Task: estimate the mTASK result for the (010) surface of AuAlS2 (space group P2/c) (7.1 Å film).
Answer: IP 5.3 eV

Q: What does TASK give for the (112̄0) facet of Sn₅STe₄ (space group R3̄m) (8.8-Å-thick slab)?
A: The IP is 4.5 eV.

Task: estimate the HSE result for a neutral S-on-Se antisite (next to 2 Hf and 1 Zr) in a sheet of Hf2ZrS2Se4 (27-atom cell).
Answer: IP 6.4 eV

Q: What does BLYP give for the (101̄1) facet of Ba₂SeH₂ (space group P3̄m1) (6.9-Å-thick slab)?
A: The IP is 3.1 eV.

Q: What does r²SCAN give for the (001) surface of SnGe2 (space group I41/amd) (4.5 Å film, hydrogen-capped)?
A: The IP is 5.4 eV.

Q: What does r²SCAN give for a film, in (101) orientation, of W₂Ca₃N₆ (~8 Å thick, indexed on the ordered crystal's axes, outermost N replaced by P)?
A: The IP is 5.2 eV.

Task: estimate the HSE12s result for the (001) facet of Ba₂Si (dibarium silicide) (space group Pnma) (5.0-Å-thick slab).
Answer: IP 1.8 eV

Q: What does HSE give for an ultrathin sheet of HgSe (mercury(II) selenide)?
A: The IP is 5.5 eV.

Q: What does r²SCAN give for the (100) facet of Pb₂SeTe (space group Pmn2₁) (4.5-Å-thick slab)?
A: The IP is 4.9 eV.

Q: What does HSE give for the (112̄0) facet of Mg₂SrF₆ (space group P3̄1m) (10.5-Å-thick slab)?
A: The IP is 9.9 eV.

Task: estimate the SOGGA result for the (100) facet of Na₂RbH₃ (space group Immm) (7.6-Å-thick slab).
Answer: IP 3.8 eV

Q: What does HSE give for the (110) facet of Bi₂MgSr₂ (space group Cmc2₁) (4.7-Å-thick slab)?
A: The IP is 4.0 eV.

Q: What does r2SCAN+D3(BJ) give for the (001) facet of BaSO₄ (barium sulphate) (space group Pnma) (3.6-Å-thick slab)?
A: The IP is 6.7 eV.

Q: What does r²SCAN give for the (112̄0) facet of Ca₂SrTe₃ (space group P3̄m1) (13.6-Å-thick slab)?
A: The IP is 4.5 eV.

Task: estimate the HSE result for the (100) facet of CdK₂SiTe₄ (space group I4̄2m) (4.2-Å-thick slab).
Answer: IP 5.6 eV

Task: estimate the r²SCAN result for the (100) facet of CuScSSe (space group C2/m) (12.4-Å-thick slab).
Answer: IP 4.9 eV